compound, symmetry, method, atomic volume [Å3/atom]
HfNbCS, P6̄m2, PET-OMAD-S (machine-learned potential), 13.9